Simulation summary

Calculations on thermal ALD of TiSi2 on Si/Ti-terminated C54-TiSi2(131) (axes a < b < c) from Ti(N(CH3)2)4, then SiH4, then H2 (doses: 10 Pa for 2 s then 100 Pa for 10 s then 100 Pa for 10 s, with 5 s purges) with a mean-field microkinetic model on r2SCAN+rVV10//rev-vdW-DF2 (worse than guessing on published processes) (remark: this model missed its lab check; the model has no sink for the precursor's carbon, so any that stays limits growth; saturation is unsure, as dense layers rebuild the surface; no growth of TiSi2, with solid SiC favoured; that may be false, as this functional puts deposition too far uphill) yield a net growth per cycle (GPC) of Si at 100 °C of 0.00 atoms/nm² and a net growth per cycle (GPC) of Ti at 100 °C of 0.00 atoms/nm². Calculations on Ti5Si3 thermal ALD with alternating Ti(CH3)Cl3 and SiH2Cl2 pulses, Ti(CH3)Cl3 first, on Ti5Si3(0001) with mixed Si–Ti termination (doses: 10 Pa for 2 s then 100 Pa for 10 s, with 5 s purges) with a mean-field microkinetic model on RPBE//rev-vdW-DF2 (worse than guessing on published processes) (remark: this model missed its lab check; growth from the precursor alone may be false; the model has no sink for the precursor's carbon, so any that stays limits growth; some by-products' volatility is assumed; saturation is unsure, as dense layers rebuild the surface; etching; that may be false, as this functional puts deposition too far uphill) yield a net growth per cycle (GPC) of Si at 100 °C of -0.12 atoms/nm² and a net growth per cycle (GPC) of Ti at 100 °C of -0.20 atoms/nm². Calculations on thermal atomic layer deposition of ZrSi2 on Si-terminated ZrSi2(021) (cell setting c < a < b) using Zr(N(CH3)2)4 followed by SiH2Cl2 (doses: 10 Pa for 2 s then 100 Pa for 10 s, with 5 s purges) with a mean-field microkinetic model on rev-vdW-DF2 (worse than guessing on published processes) (remark: this model missed its lab check; growth from the precursor alone may be false; the model has no sink for the precursor's carbon, so any that stays limits growth; some by-products' volatility is assumed; saturation is unsure, as dense layers rebuild the surface; self-limited growth, off the film's composition, with solid ZrC favoured; the precursor alone deposits more if its residues can form a compound; not yet steady; growth that counts as self-limited may still rise with the dose) yield a net growth per cycle (GPC) of Si at 300 °C of 0.00 atoms/nm² and a net growth per cycle (GPC) of Zr at 300 °C of 1.4 atoms/nm².